free pair of neutral cadmium and bismuth atoms, lowest electronic state found / scalar-relativistic r²SCAN / highest occupied orbital eigenvalue εH at 1.5 Å: -5.29 eV / highest occupied orbital eigenvalue εH at 1.6 Å: -5.10 eV / highest occupied orbital eigenvalue εH at 1.8 Å: -4.82 eV / highest occupied orbital eigenvalue εH at 2 Å: -4.59 eV / highest occupied orbital eigenvalue εH at 2.2 Å: -4.39 eV / highest occupied orbital eigenvalue εH at 2.4 Å: -4.22 eV
metal-insulator-metal stack (monoclinic HfO2(001), Ti3AlC(001) electrodes), Hf atom (bonded to 5 O at 1.98 to 2.25 Å; 2.7 Å into the monoclinic HfO2(001) from the electrode's outer plane) in a stack / LAK ΔSCF on r²SCAN geometries (remark: atoms' shifts narrowly missed their lab check; one small model of the interface; the stack's own moments are left out; a final state screened by an electron from the metal, up to 1 eV under the poorly screened one; the oxide's binding energies are probably too high) / Hf 4f chemical shift with respect to HfF4 vapour (solid's binding energy from the Fermi level, vapour's from the vacuum level): -9.04 eV
outward diffusive transport of fluorine at the stepped (321)-oriented Mo surface, 1.8 F atoms/nm², from its most stable site up to 2.15 Å deep to that on the surface / RPBE + harmonic transition-state theory on rescaled rev-vdW-DF2 geometries and vibrations (remark: not checked against measurements; a host atom moved far off its site) / decimal logarithm of the rate constant k in reciprocal seconds at 200 °C: 8.9 / decimal logarithm of the rate constant k in reciprocal seconds at 300 °C: 9.5 / decimal logarithm of the rate constant k in reciprocal seconds at 400 °C: 10.0
wurtzite-type Al0.75Sc0.25N with zinc substituted on 2.08% and zirconium on 2.08% of the cation sites, stress-free, one quasi-random Al34Sc12ZrZnN48 cell, single domain / r²SCAN (remark: not checked against measurements) / piezoelectric tensor component e33: 2.15 C/m2 / piezoelectric tensor component e31: -0.67 C/m2 / piezoelectric tensor component e15: -0.27 C/m2 / substrate-clamped piezoelectric coefficient (e31,f): -1.78 C/m2
methylated amorphous SiO2 as a model for SiOCH, with 2.8 Si–CH3 nm⁻² and 1.4 OH nm⁻², H2 adsorbed on a full inhibitor layer of bis(dimethylamino)dimethylsilane (bound by SiMe2(NMe2)2 + H* → SiC4H12N* + C2H7N; 0.7 per nm²), 1.45 nm² cell / r²SCAN+rVV10 (remark: one patch of a glass that a learned potential made; the slab may have a lower form) / change in the cell's dipole moment on adsorption (positive if its positive end points outward): -0.01 e Å / zero-point vibrational energy correction to E_ads: 0.04 eV / harmonic adsorption entropy at 250 °C and 1 bar: -66 J/(mol K)
the gas-phase dissociative ionization e⁻ + TiCl3(OSiMe3) → TiCl2(OSiMe3) + Cl⁺ + 2 e⁻ / B2GP-PLYP-D3(BJ)//ωB97X-D3(BJ) (remark: not checked against measurements) / 0 K thermochemical limit for the reaction: 17.04 eV
a-InGaZnO4 (cooling rate 270 K/ps), In atom (bonded to 5 O; to 6 O without the defect; 2.15 Å from the defect) at an O vacancy holding one H (charge +1; as H on metal; the missing O was bonded to 2 In and 2 Ga; nearest metals Ga at 1.9 Å, In at 2.2 Å, Ga at 2.6 Å, In at 2.8 Å and In at 3.5 Å) / r²SCAN (remark: such values missed their lab check, which had only other elements; a learned potential made the glass) / ¹¹⁵In C_Q: 230 MHz / quadrupolar asymmetry parameter ηQ: 0.21
the reaction Ta(N(CH3)2)5(g) + 3 Al(CH3)3(g) + 2 H2(g) → Al3Ta(s) + 5 CH3NCH2(g) + 9 CH4(g) / RPBE//rev-vdW-DF2 (remark: this method missed its lab check, putting depositions too far uphill) / reaction energy (electronic): -2.40 eV / Gibbs free energy change at 200 °C for gaseous reactants and products each at 1 bar: -7.22 eV / Gibbs free energy change at 300 °C for gaseous reactants and products each at 1 bar: -8.20 eV / Gibbs free energy change at 400 °C for gaseous reactants and products each at 1 bar: -9.15 eV
clean Ir(111) surface, C atom (bonded to 3 F and C; C-F 1.34 to 1.35 Å, C-C 1.53 Å) of intact adsorbed hexafluoroacetylacetone (enol), coverage 0.98 per nm² / RPBE ΔSCF on r²SCAN+rVV10 geometries (remark: not checked against measurements) / core-level C 1s binding-energy shift (relative to C bonded to 3 F and C in gaseous Hhfac, 1.32, 1.34, 1.35 and 1.54 Å from its heavy neighbours, after adding the adsorbate-free surface's work function): -2.24 eV
free pair of neutral helium and rubidium atoms, lowest electronic state found, head-on collision, by centre-of-mass energy / scalar-relativistic ωB97M-V (remark: not checked against measurements) / distance of closest approach r0 at E = 1000 eV: 0.2452 Å / distance of closest approach r0 at E = 3000 eV: 0.1396 Å
amorphous ternary oxide containing indium and gallium in a mole ratio of 3 to 1, In atom (neighbours O at 2.00, 2.01, 2.13, 2.14 and 2.55 Å; nearest metal Ga at 3.24 Å; 3.0 Å from the defect) at an O vacancy (charge +2; the missing O was bonded to 4 In; nearest metals In at 2.3 Å, In at 2.3 Å, In at 2.5 Å, In at 3.0 Å and In at 3.2 Å) / LAK on r²SCAN geometries (remark: such values missed their lab check, which had only other elements; a learned potential made the glass; includes a lasting rearrangement of the glass) / ¹¹⁵In C_Q: -410 MHz / quadrupolar asymmetry parameter ηQ: 0.36
F2 on unpassivated, bare Ru(0001), coverage 0.99 per nm², reacted: split into 2 × F (on Ru), 1 F-F bond opened / vdW-DF2 / shortest F(adsorbate)-Ru(surface) bond length: 2.27 Å